Simulation summary

## WSi2 (I4/mmm, no. 139), F at an interstitial site, in equilibrium with HF and H2 at 1 bar each, compound phases excluded
DFT-r2SCAN results
remark: not checked against measurements
log10 of the equilibrium concentration of dissolved F in atoms per host atom at 100 °C: -80.4
log10 of the equilibrium concentration of dissolved F in atoms per host atom at 400 °C: -46.5
log10 of the equilibrium concentration of dissolved F in atoms per host atom at 800 °C: -30.7

## V (Im-3m, no. 229), F at an interstitial site, F2 partial pressure of 1 bar, provided no compound precipitates
PBEsol on rescaled r2SCAN geometries results
remark: not checked against measurements; run without spin, though r2SCAN would give the crystal moments; beyond the dilute limit, so only a formal value
log10 of the equilibrium concentration of dissolved F in atoms per host atom at 100 °C: 23.3
log10 of the equilibrium concentration of dissolved F in atoms per host atom at 400 °C: 11.2
log10 of the equilibrium concentration of dissolved F in atoms per host atom at 800 °C: 5.6